Simulation summary

[TPSS] Pt₂CuAl₅ in Pm, +3% biaxial strain in the (010) plane: electronic density of states near the Fermi level (within about 0.2 eV) = 0.330 states/eV per atom
[r²SCAN] SnReSe₄ in P6̄m2, +1.6% biaxial strain in the (0001) plane: electronic density of states near the Fermi level (within about 0.2 eV) = 0.381 states/eV per atom
[r2SCAN+rVV10] LiRhPtBi in F-43m: electronic density of states near the Fermi level (within about 0.2 eV) = 0.875 states/eV per atom, average v_F = 2.993 10⁵ m/s
[GGA-PBE] GeSi₃C₃Sn in P3m1, -1.2% biaxial strain in the (11-20) plane: electronic density of states near the Fermi level (within about 0.2 eV) = 0.145 states/eV per atom, total energy per atom referenced to zero strain = 4.209 meV/atom, mean biaxial stress (tension positive) = -3.711 GPa
[GGA-PBE] PtPdSi₂ in Pmn2₁, +0.8% biaxial strain in the (100) plane: electronic density of states near the Fermi level (within about 0.2 eV) = 0.256 states/eV per atom, total energy per atom referenced to zero strain = 1.288 meV/atom, mean biaxial stress (tension positive) = 1.422 GPa
[r²SCAN] Ge3C in C2/m, -1% biaxial strain in the (010) plane: electronic density of states near the Fermi level (within about 0.2 eV) = 0.046 states/eV per atom, total energy per atom referenced to zero strain = 2.619 meV/atom, mean biaxial stress (tension positive) = -2.539 GPa
[vdW-DF-cx] NiNbS₄ in P6̄m2, +1.2% biaxial strain in the (0001) plane: electronic density of states near the Fermi level (within about 0.2 eV) = 0.535 states/eV per atom, total energy per atom referenced to zero strain = 2.497 meV/atom, mean biaxial stress (tension positive) = 2.086 GPa
[r²SCAN] MoNiP₂ in P3̄m1: electronic density of states near the Fermi level (within about 0.2 eV) = 0.247 states/eV per atom
[GGA-PBE] Ti₂Mo₂C₃ in R3m, +2% biaxial strain in the (0001) plane, other dimensions held: electronic density of states near the Fermi level (within about 0.2 eV) = 0.593 states/eV per atom, total energy per atom referenced to zero strain = 16.45 meV/atom, mean biaxial stress (tension positive) = 10.68 GPa
[GGA-PBEsol] Ru₃Co in Pmm2: electronic density of states near the Fermi level (within about 0.2 eV) = 1.023 states/eV per atom, average v_F = 3.796 10⁵ m/s, spin polarization near E_F = 2.40 %, maximum local spin moment = 0.376 μ_B, free-carrier plasma energy averaged over all directions = 6.328 eV, direction-averaged ρλ = 5.773 10⁻¹⁶ Ω m²
[LAK] barium iron niobate in P4/mmm, -1.6% biaxial strain in the (110) plane: electronic density of states near the Fermi level (within about 0.2 eV) = 0.089 states/eV per atom, spin polarization near E_F = -26.70 %, maximum local spin moment = 4.087 μ_B
[PW91] AgCu₂Al in F4̄3m: electronic density of states near the Fermi level (within about 0.2 eV) = 0.264 states/eV per atom, average v_F = 12.43 10⁵ m/s
[vdW-DF-cx] SbVAs₂F₂ in P6̄m2, -4.5% biaxial strain in the (0001) plane: electronic density of states near the Fermi level (within about 0.2 eV) = 0.438 states/eV per atom
[GGA-PBE] SrZrTe₆, atomically thin sheet, +1.2% biaxial strain in its plane: electronic density of states near the Fermi level (within about 0.2 eV) = 0.437 states/eV per atom, total energy per atom referenced to zero strain = 3.850 meV/atom, average in-plane stress (tensile positive) = 1.963 N/m
[rev-vdW-DF2] HfPtSe₄ in C2/m: electronic density of states near the Fermi level (within about 0.2 eV) = 0.136 states/eV per atom
[GGA-PBE] WTiO4 in Cmmm, -2% uniaxial strain along [100]: electronic density of states near the Fermi level (within about 0.2 eV) = 0.623 states/eV per atom, total energy per atom referenced to zero strain = 7.062 meV/atom, uniaxial tensile stress (negative in compression) = -9.875 GPa